| compound | space group | method | absorption of a small sphere in water (400 to 700 nm) [μm²/μm³] | absorption of a small sphere in water (700 to 1350 nm) [μm²/μm³] |
|---|---|---|---|---|
| Y₃Pd₂Al₄ | C2/m, monoclinic | DFT (r2SCAN) | 22 | 4.4 |
| V₅Fe₄Co | P4/mmm, tetragonal | DFT (r2SCAN) | 9.7 | 5.4 |
| Sc2CuGa | Fm-3m | DFT (r2SCAN) | 17 | 7.3 |
| SrLaPd10 | Pmmm | DFT (r2SCAN) | 17 | 4.8 |
| tungsten diarsenide | Cmc2₁, orthorhombic | DFT (r2SCAN) | 8.0 | 3.2 |
| Ti₃V₂B₆ | Cmmm, orthorhombic | DFT (r2SCAN) | 11 | 5.5 |
| Mn₂CrGa | P4/mmm, tetragonal | DFT (r2SCAN) | 15 | 4.9 |
| Sr₂Pt₃Al₅ | Ibam, orthorhombic | DFT (r2SCAN) | 25 | 5.4 |
| Pd₂PtSe₆ | C2/m, monoclinic | r2SCAN+rVV10 | 13 | 3.3 |
| Ca₂PdGa₇ | P-4m2, tetragonal | DFT (r2SCAN) | 12 | 5.7 |
| MgZnGa | P-6m2, hexagonal | DFT (r2SCAN) | 10 | 3.1 |
| Ca₃Ag₄In | P4/mmm, tetragonal | DFT (r2SCAN) | 36 | 3.6 |
| RhAuIn₂ | P4/mmm, tetragonal | DFT (r2SCAN) | 21 | 5.6 |
| Ca3LaSn12 | P4/mmm | DFT (r2SCAN) | 11 | 1.9 |
| Nb5Mo4Pd | P4/mmm | DFT (r2SCAN) | 11 | 3.1 |
| Mg₃ZnIn | C2/m, monoclinic | DFT (r2SCAN) | 4.9 | 1.7 |
| Zr₆PdZn | I4/mmm, tetragonal | DFT (r2SCAN) | 16 | 3.6 |
| Pd4Ga | Fdd2 | DFT (r2SCAN) | 17 | 4.6 |
| CaNi₂P₄ | I4/mmm, tetragonal | DFT (r2SCAN) | 15 | 7.5 |
| Ba₃Au₂Zn₂Sb₄ | P-3m1, trigonal | r2SCAN+rVV10 | 12 | 1.7 |
| NiBiAs | P2₁/c, monoclinic | DFT (r2SCAN) | 10 | 4.1 |
| Ho4Ni2InGe4 | C2/m | DFT (r2SCAN) | 13 | 4.9 |
| Li₂Mg₂Rh₂InGa | P-4m2, tetragonal | DFT (r2SCAN) | 31 | 4.3 |
| NbPd₇ | I4/mmm, tetragonal | DFT (r2SCAN) | 11 | 2.6 |